Simulation summary

Sn2GeSi5 [Cmm2, #35] | GGA-PBEsol | modulus of rigidity (Hill average) 44.66 GPa | aggregate Young's modulus Y (VRH) 111.2 GPa | Poisson's ratio (Voigt–Reuss–Hill average) 0.245 | Vickers hardness (empirical model) 6.744 GPa | polycrystalline P-wave velocity 5.775 km/s | polycrystalline shear wave velocity 3.354 km/s
AlSiO3 [P-31m, #162] | SevenNet-0 (machine-learned potential) | modulus of rigidity (Hill average) 68.98 GPa | aggregate Young's modulus Y (VRH) 177.6 GPa | C11 301.5 GPa | C12 87.08 GPa | C13 54.98 GPa | C33 263.0 GPa
Li4ZnN2 [R-3m, #166] | PET-OMat-S (machine-learned potential) | modulus of rigidity (Hill average) 46.10 GPa | aggregate Young's modulus Y (VRH) 112.5 GPa | C11 120.3 GPa | C12 27.38 GPa | C13 27.68 GPa | C33 217.1 GPa
Cd5ZnTeS3Se2 [Cm, #8] | GGA-PBEsol | modulus of rigidity (Hill average) 16.57 GPa | aggregate Young's modulus Y (VRH) 45.13 GPa | highest zone-center phonon frequency of the computed cell 293.1 cm-1 | ΔH_mix relative to Cd5ZnS4Se2 (Cm) and Cd5ZnTe4Se2 (Cm) 22.54 meV/atom | Poisson's ratio (Voigt–Reuss–Hill average) 0.362 | polycrystalline P-wave velocity 3.791 km/s
GaAl3AsSb3 [Amm2, #38] | N12 | modulus of rigidity (Hill average) 32.25 GPa | aggregate Young's modulus Y (VRH) 81.30 GPa | Poisson's ratio (Voigt–Reuss–Hill average) 0.261 | Vickers hardness (empirical model) 4.870 GPa | polycrystalline P-wave velocity 4.689 km/s | polycrystalline shear wave velocity 2.668 km/s
B2NP [Pmn21, #31] | PET-OMat-S (machine-learned potential) | modulus of rigidity (Hill average) 191.9 GPa | aggregate Young's modulus Y (VRH) 447.8 GPa | Poisson's ratio (Voigt–Reuss–Hill average) 0.166 | Vickers hardness (empirical model) 28.98 GPa | polycrystalline P-wave velocity 12.26 km/s | polycrystalline shear wave velocity 7.756 km/s
Mg3CdSe2Te2 [R3m, #160] | PET-MAD-S 1.6 (machine-learned potential) | modulus of rigidity (Hill average) 15.32 GPa | aggregate Young's modulus Y (VRH) 40.86 GPa | C11 64.85 GPa | C12 29.87 GPa | C13 26.51 GPa | C33 72.07 GPa
Ba2Rh4Ge2AsP [Amm2, #38] | PET-OMAD-S (machine-learned potential) | modulus of rigidity (Hill average) 41.51 GPa | aggregate Young's modulus Y (VRH) 105.4 GPa | highest zone-center phonon frequency of the computed cell 342.1 cm-1 | ΔH_mix relative to BaRh2GeP (I4mm) and BaRh2GeAs (I4mm) 0.809 meV/atom | Poisson's ratio (Voigt–Reuss–Hill average) 0.269 | polycrystalline P-wave velocity 4.151 km/s
K2TeBr4I2 [C2/m, #12] | PET-OMAD-S+D3(BJ) (machine-learned potential) | modulus of rigidity (Hill average) 4.67 GPa | aggregate Young's modulus Y (VRH) 12.92 GPa | Poisson's ratio (Voigt–Reuss–Hill average) 0.382 | polycrystalline P-wave velocity 2.377 km/s | polycrystalline shear wave velocity 1.038 km/s | Debye temperature derived from elastic moduli 108.6 K
CdGaBiTe [R3m, #160] | PET-OMAD-S (machine-learned potential) | modulus of rigidity (Hill average) 16.36 GPa | aggregate Young's modulus Y (VRH) 43.22 GPa | C11 64.62 GPa | C12 28.45 GPa | C13 25.74 GPa | C33 73.28 GPa
Ca4AsS2Cl [I4/mmm, #139] | MACE-MPA-0 (machine-learned potential) | modulus of rigidity (Hill average) 32.88 GPa | aggregate Young's modulus Y (VRH) 81.11 GPa | C11 116.4 GPa | C12 25.10 GPa | C13 20.94 GPa | C33 92.91 GPa
Li2GaAlO4 [I-4, #82] | GGA-PBEsol | modulus of rigidity (Hill average) 49.10 GPa | aggregate Young's modulus Y (VRH) 126.0 GPa | C11 126.2 GPa | C12 67.65 GPa | C13 88.01 GPa
YScInN3 [Imm2, #44] | PET-OMat-S+D3(BJ) (machine-learned potential) | modulus of rigidity (Hill average) 103.2 GPa | aggregate Young's modulus Y (VRH) 258.0 GPa | Poisson's ratio (Voigt–Reuss–Hill average) 0.250 | polycrystalline P-wave velocity 7.021 km/s | polycrystalline shear wave velocity 4.051 km/s | Debye temperature derived from elastic moduli 572.5 K
AuPd2Al4 [Cmmm, #65] | PET-OMat-S (machine-learned potential) | modulus of rigidity (Hill average) 46.38 GPa | aggregate Young's modulus Y (VRH) 124.3 GPa | Poisson's ratio (Voigt–Reuss–Hill average) 0.341 | polycrystalline P-wave velocity 5.041 km/s | polycrystalline shear wave velocity 2.479 km/s | Debye temperature derived from elastic moduli 327.0 K
PtAgCu2 [I4/mmm, #139] | PET-MAD-S 1.6 (machine-learned potential) | modulus of rigidity (Hill average) 46.38 GPa | aggregate Young's modulus Y (VRH) 126.4 GPa | C11 221.3 GPa | C12 101.8 GPa | C13 143.7 GPa | C33 163.5 GPa
Sn3GeRuP4 [P1, #1] | PET-MAD-S 1.6 (machine-learned potential) | modulus of rigidity (Hill average) 55.25 GPa | aggregate Young's modulus Y (VRH) 137.7 GPa | highest zone-center phonon frequency of the computed cell 378.5 cm-1 | ΔH_mix relative to Ge4RuP4 (P1) and Sn4RuP4 (P1) 27.46 meV/atom | Poisson's ratio (Voigt–Reuss–Hill average) 0.246 | polycrystalline P-wave velocity 5.362 km/s
In3AlN3Sb [Pmm2, #25] | PET-OMat-S (machine-learned potential) | modulus of rigidity (Hill average) 37.74 GPa | aggregate Young's modulus Y (VRH) 99.08 GPa | Poisson's ratio (Voigt–Reuss–Hill average) 0.313 | polycrystalline P-wave velocity 4.802 km/s | polycrystalline shear wave velocity 2.506 km/s | Debye temperature derived from elastic moduli 315.7 K
CaCdCu4 [F-43m] | PET-MAD-S 1.6 (machine-learned potential) | modulus of rigidity (Hill average) 34.97 GPa | aggregate Young's modulus Y (VRH) 91.62 GPa | C11 117.0 GPa | C12 62.01 GPa | C44 41.07 GPa | Poisson's ratio (Voigt–Reuss–Hill average) 0.310
MgZn2S2Se [I-4m2, #119] | PET-MAD-S 1.6 (machine-learned potential) | modulus of rigidity (Hill average) 27.98 GPa | aggregate Young's modulus Y (VRH) 73.39 GPa | C11 111.3 GPa | C12 29.73 GPa | C13 53.43 GPa | C33 88.22 GPa
Pd3In2Ge [P6/mmm, #191] | MACE-MPA-0 (machine-learned potential) | modulus of rigidity (Hill average) 36.08 GPa | aggregate Young's modulus Y (VRH) 96.01 GPa | C11 147.6 GPa | C12 74.79 GPa | C13 60.78 GPa | C33 162.5 GPa
KLi2VO4 [I-42m] | GGA-PBEsol | modulus of rigidity (Hill average) 29.36 GPa | aggregate Young's modulus Y (VRH) 74.97 GPa | C11 112.4 GPa | C12 47.84 GPa | C13 33.28 GPa
Ba2Ag2In [Immm] | PET-MAD-S 1.6 (machine-learned potential) | modulus of rigidity (Hill average) 12.33 GPa | aggregate Young's modulus Y (VRH) 32.63 GPa | Poisson's ratio (Voigt–Reuss–Hill average) 0.323 | polycrystalline P-wave velocity 2.722 km/s | polycrystalline shear wave velocity 1.392 km/s | Debye temperature derived from elastic moduli 146.9 K
RbZnP [P63/mmc, #194] | MACE-MPA-0 (machine-learned potential) | modulus of rigidity (Hill average) 21.93 GPa | aggregate Young's modulus Y (VRH) 54.10 GPa | C11 95.59 GPa | C12 36.69 GPa | C13 9.02 GPa | C33 41.27 GPa
Mg4Cu2SnGe [P-6m2] | PET-MAD-S 1.6 (machine-learned potential) | modulus of rigidity (Hill average) 23.20 GPa | aggregate Young's modulus Y (VRH) 61.42 GPa | C11 105.2 GPa | C12 70.19 GPa | C13 30.13 GPa | C33 74.83 GPa
Na3BiSb2Te6 [C2/m, #12] | PET-MAD-S 1.6 (machine-learned potential) | modulus of rigidity (Hill average) 17.38 GPa | aggregate Young's modulus Y (VRH) 43.40 GPa | highest zone-center phonon frequency of the computed cell 152.6 cm-1 | ΔH_mix relative to NaBiTe2 (R-3m) and NaSbTe2 (R-3m) 0.161 meV/atom | Poisson's ratio (Voigt–Reuss–Hill average) 0.248 | polycrystalline P-wave velocity 3.064 km/s
InGa4BSb6 [P3m1, #156] | GGA-PBEsol | modulus of rigidity (Hill average) 28.95 GPa | aggregate Young's modulus Y (VRH) 73.50 GPa | C11 92.01 GPa | C12 34.96 GPa | C13 28.18 GPa | C33 112.0 GPa
Li2MgZnN2 [R3m] | PET-OMat-S (machine-learned potential) | modulus of rigidity (Hill average) 79.48 GPa | aggregate Young's modulus Y (VRH) 190.6 GPa | C11 206.8 GPa | C12 47.15 GPa | C13 62.92 GPa | C33 190.5 GPa
CsCaCO3F [P-6m2] | GGA-PBEsol | modulus of rigidity (Hill average) 20.82 GPa | aggregate Young's modulus Y (VRH) 55.31 GPa | C11 83.01 GPa | C12 35.64 GPa | C13 39.31 GPa
Sc3OsRuAu [I4/mmm, #139] | PET-OMAD-S (machine-learned potential) | modulus of rigidity (Hill average) 57.51 GPa | aggregate Young's modulus Y (VRH) 151.2 GPa | highest zone-center phonon frequency of the computed cell 320.7 cm-1 | ΔH_mix relative to Sc3Ru2Au (P4/mmm) and Sc3Os2Au (P4/mmm) 1.480 meV/atom | Poisson's ratio (Voigt–Reuss–Hill average) 0.315 | polycrystalline P-wave velocity 4.557 km/s
BaAlAu2Zn [I-4m2, #119] | MACE-MPA-0 (machine-learned potential) | modulus of rigidity (Hill average) 18.71 GPa | aggregate Young's modulus Y (VRH) 49.82 GPa | C11 82.71 GPa | C12 31.70 GPa | C13 42.36 GPa | C33 52.42 GPa
RbKH2 [R3m] | SevenNet-0 (machine-learned potential) | modulus of rigidity (Hill average) 7.50 GPa | aggregate Young's modulus Y (VRH) 19.14 GPa | C11 26.93 GPa | C12 10.10 GPa | C13 5.94 GPa | C33 30.28 GPa
ZrMoTi2Si4 [Pm] | PET-OMAD-S (machine-learned potential) | modulus of rigidity (Hill average) 106.3 GPa | aggregate Young's modulus Y (VRH) 260.3 GPa | Poisson's ratio (Voigt–Reuss–Hill average) 0.224 | polycrystalline P-wave velocity 7.394 km/s | polycrystalline shear wave velocity 4.410 km/s | Debye temperature derived from elastic moduli 589.2 K